Computed values

Crystal & Symmetry & System & Theory & Remark & Result & measured \\
\hline
VAu8 & I4/mmm & (110) surface, 18.5 Å film & DFT-PBEsol & not the ground state & net spin moment 0.32 μ_B/atom & - \\
ordered In0.2Ga0.4Al0.4P & No. 119 & - & r2SCAN+D3(BJ)-ATM & - & static dielectric constant κ 10.8 & - \\
Nb8Ge & No. 69 & - & DFT-PBEsol & - & bulk modulus B0 182 GPa & - \\
Na2CaPbCl6 & No. 146 & Se_Cl (site 2 of 2), substitution level 1/18 & r2SCAN+rVV10 & - & energy of substitution 3.14 eV & - \\
Cd7STe6 & R3m & neutral Te vacancy (site 6 of 6), 42-atom cell & DFT-HSE06 & - & mean radial shift ⟨Δr⟩ of the defect's first neighbours (negative if inward) -0.129 Å; maximum displacement of a host atom from its unrelaxed position 1.175 Å & - \\
Zr3Fe2Au & - & (101)-oriented slab, thickness ≈ 9 Å, indices referred to the ordered cell, Co substituted for the outermost Fe & DFT-r2SCAN & - & density of states within about 0.2 eV of the Fermi energy 0.779 states/eV per atom; electron spin polarization in an energy window around EF 9.52 %; highest spin magnetic moment among all atomic sites 2.230 μB & - \\
Ba2Pt5Au5 & Pmmm & Pd substituting for Au (6-fold site), 1 in 10 & DFT-r2SCAN & - & length of lattice vector a 4.468 Å; b-axis lattice constant 5.600 Å; c lattice constant 9.817 Å; average distance from the dopant site to its 6 nearest neighbors 2.739 Å; ΔV/V (per-atom volumes) -0.695 % & - \\
Pd5Au2Sb & No. 12 & Va_Sb^{0}, periodic cell with 32 atoms & DFT-r2SCAN & - & mean radial shift ⟨Δr⟩ of the defect's first neighbours (negative if inward) -0.025 Å; maximum displacement of a host atom from its unrelaxed position 0.050 Å & - \\
MnV2O4 & I41/amd & Co substituting for V, 1 in 8 & DFT-r2SCAN & not the ground state; doubtful: the reference from which the result counts may be unsound & energy of substitution 2.70 eV & - \\
BeZnGe2As4 & No. 82 & - & GAM & - & V/N 22.7 Å³/atom & - \\
Na3BrI2 & No. 139 & - & PET-OMAD-S (machine-learned potential) & - & polycrystalline shear modulus in the Voigt-Reuss-Hill approximation 10.00 GPa; polycrystalline Young's modulus (Hill) 25.02 GPa; elastic constant C11 28.95 GPa; elastic constant C12 13.93 GPa; elastic constant C13 6.83 GPa; elastic constant C33 37.73 GPa & - \\
cesium diuranate (Cs2U2O7) & No. 12 & Va_U^{0}, periodic cell with 33 atoms & DFT-PBEsol & doubtful: the moment doesn't fit the electron count, so bands are partly filled on this k-mesh & net magnetic moment of the simulation cell (spin only) 0.899 μB; highest spin magnetic moment among all atomic sites 0.265 μB & - \\
(100) Pd3Sn surface & No. 139 & d_slab = 6.1 Å & SOGGA & - & vacuum work function 4.65 eV & - \\
CaYS2 & No. 194 & - & DFT-PBEsol & - & V/N 21.3 Å³/atom & - \\
ScAg3Zn8 & No. 156 & - & r2SCAN-L & - & density of states within about 0.4 eV of the Fermi energy 0.355 states/eV per atom & - \\
Ti3MnRh2 & No. 123 & Va_Ti^{0} (8-fold site), periodic cell with 24 atoms & r2SCAN+rVV10 & - & density of states within about 0.4 eV of the Fermi energy 0.433 states/eV per atom & - \\
GdAgCu4 & No. 216 & - & DFT-PBEsol & - & length of lattice vector a 7.054 Å & a = 7.163 Å (AuBe5 type, powder, X-ray diffraction) \\
cadmoselite (cadmium selenide) & - & (10-10) face, d_slab = 14.9 Å & bond-order (force field) & - & surface energy γ 0.64 J m-2 & - \\
W2Cr & Cmcm & (001) surface, 10.9 Å film & DFT-PBEsol & - & surface energy γ 3.47 J m-2 & - \\
TiMoS2Se2 & No. 6 & I_S (site 3 of 4), I doping level: 25% & rVV10 & - & density of states within about 0.4 eV of the Fermi energy 0.638 states/eV per atom & - \\
(110) CsAlSe2 surface & No. 40 & d_slab = 13.8 Å & DFT-HSE06 & - & calculated minimum direct band gap 3.290 eV & - \\
SbNO & Cc & - & MACE-MPA-0 (machine-learned potential) & - & bulk modulus B0 30 GPa & - \\
YbB12 & Fm-3m & (001) surface, 11.2 Å film & DFT (LDA) & - & vacuum work function 5.24 eV & YbB12 (phase not stated): work function = 4.2 eV (compact sample, effective value at 1900 K, thermionic emission) \\
Mg2Rh5GaB2 & No. 127 & C_B, substitution level 1/8 & DFT-r2SCAN & - & length of lattice vector a 9.337 Å; c lattice constant 2.903 Å; average distance from the dopant site to its 6 nearest neighbors 2.130 Å; ΔV/V (per-atom volumes) -0.199 % & - \\
Ir3Si & I4/mcm & Rh substituting for Ir (13-fold site), 16.7% Rh & DFT-HSE06 & - & density of states within about 0.4 eV of the Fermi energy 0.416 states/eV per atom & - \\
Y2Pt2Sn & P4/mbm & - & optB88-vdW & - & density of states within about 0.4 eV of the Fermi energy 0.507 states/eV per atom & - \\
(010) CsThS2F surface & No. 11 & d_slab = 8.4 Å & DFT-PBEsol & - & surface energy γ 0.64 J m-2 & - \\
AgS2 & No. 9 & Va_Ag^{0} (site 2 of 2), 36-atom cell, S-rich growth conditions & PET-MAD-S 1.6 (machine-learned potential) & - & defect formation energy 0.38 eV & - \\
ordered Ta0.5Nb0.5Pd3 & No. 187 & - & DFT-r2SCAN & - & V/N 15.3 Å³/atom & - \\
rock-salt sodium bromide & - & - & DFT-PBEsol & - & static dielectric constant κ 6.5 & static permittivity = 6.27 (298 K) \\
Mn3Co3Si2 & No. 160 & - & DFT-PBEsol & without LO-TO splitting & top zone-centre optical mode 346 cm-1 & - \\
Ca2PtAs2 & - & (001)-oriented slab, around 10 Å in thickness, indices relative to the ordered structure's axes & DFT-HSE06 & - & calculated E_gap 0.00 eV & - \\